{"compound": "ZnHg5Te6", "space_group": "P31m", "method": "GGA-PBEsol", "cell volume per atom [Å^3/atom]": 33.3}
{"compound": "3R-MoSSe", "space_group": "R3m", "system": "-2% biaxial strain in the (0001) plane", "method": "SevenNet-0+D3(BJ) (machine-learned potential)", "energy difference ΔE with respect to the unstrained lattice [meV/atom]": 10.90, "mean in-plane normal stress in the tension-positive convention [GPa]": -4.892}
{"compound": "1T-HfS2", "space_group": "P-3m1", "system": "+2% uniaxial strain along [11-20], other dimensions held", "method": "HSE06@PBE", "calculated band gap [eV]": 1.82, "measured": "unstrained HfS2 (P-3m1): band gap = 1.9 eV"}
{"compound": "CaSbO3", "space_group": "Pm-3m", "method": "LDA", "formation enthalpy [eV per atom]": -2.07}